Simulation summary

monoclinic zirconium dioxide, defect pair of a silicon dopant on a zirconium site and a silicon dopant on a zirconium site (Si_Zr–Si_Zr), charge -1, spin 1/2, about C1 symmetry, nucleus: Zr with 7 O at 2.02 to 2.29 Å, 3.26 Å from the atom with the most spin
functional: r2SCAN on HSE06 geometries
remark: not checked against measurements; this charge is never the stable one
⁹¹Zr nuclear quadrupole coupling constant (NQCC): 23.2 MHz